Simulation summary

Within DFT-r2SCAN, TiV6W [Amm2] is found to have a ΔHf of 0.0 eV per atom.
Within DFT-r2SCAN, NaCaAsO4 [Pnma] is found to have a conduction-band effective mass of 0.50 m₀.
Within DFT-r2SCAN, Ba2PuO3 [Cmc2_1] is found to have a ΔHf of -2.8 eV per atom.
Ca2RhPdP2 [Pmc2_1] was studied in DFT-r2SCAN, where its elastic constant C44 equals 57.1 GPa, its elastic constant C55 equals 39.2 GPa and its elastic constant C66 equals 29.7 GPa.
LiY2IrO6 [P2_1/c] was studied in r2SCAN shifted to the HSE06 gap, where its refractive index at 589 nm for light polarized almost perpendicular to the bc plane equals 1.67, its n at 589 nm along the indicatrix axis 5° from the crystallographic c axis equals 1.95 and its refractive index along the b axis at 589 nm equals 2.85.
Within DFT-HSE06, CsAuI2Br2 [P2_1/c] is found to have a computed direct band gap of 1.75 eV, a computed fundamental gap including spin–orbit effects of 1.52 eV and a computed smallest direct gap including spin–orbit coupling (SOC) of 1.61 eV.
C11H10CrO3 [P2_1/m] was studied in r2SCAN+rVV10, where its elastic constant C46 equals 0.4 GPa.
Within DFT-HSE06, Sr2Zn3F10 [C2/m] is found to have a computed bandgap of 6.8 eV.
LaGeSe3 [P21/c] was studied in r2SCAN+rVV10, where its E(VB) − E(VB−1) equals 0.18 eV.
Gd3WO6(BO3) [P6_3] was studied in DFT-r2SCAN, where its number of 5d electrons per gadolinium atom in filled states equals 1.1, its occupied Gd 5d band centre relative to the VBM equals -2.71 eV, its number of 4f electrons per gadolinium atom in filled states equals 7.1, its occupied Gd 4f band centre relative to the VBM equals -2.15 eV, its number of 5d electrons per tungsten atom in filled states equals 3.0 and its occupied W 5d band centre relative to the VBM equals -4.15 eV.
Within r2SCAN+rVV10, La4Y3ScTe8 [R-3m] is found to have an unscreened plasma frequency of 4.56 eV, a square root of the mean-square Fermi velocity of 6.17 ×10⁵ m/s, a product of resistivity and mean free path of 15.6 ×10⁻¹⁶ Ω m², a lowest plasma frequency ωp of 4.48 eV, a max. plasma freq. of 4.70 eV and a resistivity × MFP along the best axis of 14.6 ×10⁻¹⁶ Ω m².
Within DFT-r2SCAN, PdPt14Ga [Amm2] is found to have an electric field gradient (EFG) Vzz at palladium nuclei of 2.76 ×10²¹ V/m², a palladium electric field gradient (EFG) asymmetry parameter of 0.11, a size of the Pd NMR quadrupolar coupling CQ of 44.0 MHz, a maximum palladium nuclear quadrupole resonance (NQR) frequency of 13.2 MHz, an electric field gradient (EFG) Vzz at gallium nuclei of 1.21 ×10²¹ V/m² and a gallium electric field gradient (EFG) asymmetry parameter of 0.71.
Within r2SCAN+U, NiSeO2 [Pm] is found to have an average partial charge on nickel by Bader partitioning of 1.20 e, an average partial charge on selenium by Bader partitioning of 0.98 e and an average partial charge on oxygen by Bader partitioning of -1.09 e.
PtGa2Al [Cmcm] was studied in DFT-r2SCAN, where its unscreened plasma frequency equals 5.38 eV, its square root of the mean-square Fermi velocity equals 8.36 ×10⁵ m/s, its product of resistivity and mean free path equals 15.3 ×10⁻¹⁶ Ω m², its lowest plasma frequency ωp equals 4.69 eV, its max. plasma freq. equals 6.19 eV and its resistivity × MFP along the best axis equals 12.0 ×10⁻¹⁶ Ω m².
Within DFT-r2SCAN, Hf3Ni2AuZn3 [P-62m] is found to have a L* value of 81, an a* of -4, a CIELAB b* (+ yellow, − blue) of 2 and a C*ab of 4.
MgNiW2O8 [P1] was studied in r2SCAN+U (remark: Some of its fitted couplings may be false, so none of these values can be relied on), where its magnetic transition temperature from mean-field theory (MFT) equals 13 K, its Weiss constant θ equals -12 K, its magnon band width equals 3.8 meV and its spin-wave velocity along the fastest direction equals 2.8 km s⁻¹.